DFT results

| Compound | Space group | Method | Mean atomic volume [A^3/atom] |
|---|---|---|---|
| C7H8Br2Pd | Pnma | r2SCAN+rVV10 | 11 |
| LaPu4S5 | C2/m | DFT (r2SCAN) | 23 |
| TlAgMoO5 | C2/c | DFT (r2SCAN) | 16 |
| Mg5NiRh4 | P4/mmm | DFT (r2SCAN) | 15 |